Calculated properties

| compound | symmetry | case | method | remark | result |
|---|---|---|---|---|---|
| H_O in low-density a-InGaZnO4 (5.53 g/cm³) | - | 24 sampled sites that can trap electrons, Fermi level at the conduction band minimum | DFT-HSE06 | a learned potential made the glass; not checked against measurements | fraction of sites where charge state +1 has the lowest formation energy 96 %; fraction of sites where charge state -1 has the lowest formation energy 4 % |
| α-quartz SiO2 | P3221 | S on O's site, net spin 0 μB at charge +2 and 1 μB at charge +1 | DFT-r2SCAN | it has rearranged away from the named sites; the same atoms are lower as another defect; one vibration describes it poorly; one charge would lose its carrier to a band; from an extrapolated curve; such values missed their lab check | Huang–Rhys factor in charge state +2, starting from the geometry of charge state +1 30 |